First-principles data

We ran HSE06 on r²SCAN geometries on an O atom (bonded to 1 In, 1 Ga and 2 Zn; 3.42 Å from the defect) at an O vacancy (charge +2; the missing O was bonded to 1 Ga and 3 Zn; nearest metals Ga at 2.3 Å, Zn at 2.6 Å, Zn at 3.1 Å, Zn at 3.5 Å and Ga at 3.6 Å) in amorphous InGaZnO4 of low density (5.53 g/cm³) (remark: such values missed their lab check; a learned potential made the glass; the sign means little, as η is near 1) and found that its C_Q(¹⁷O) is 2.39 MHz.